{"formula": "BeZn3Te4", "sg": "P-4m2", "case": "+2.4% biaxial strain in the (100) plane, other dimensions held", "xc": "r²SCAN+D3(BJ)-ATM", "calculated minimum direct energy gap [eV]": 1.862}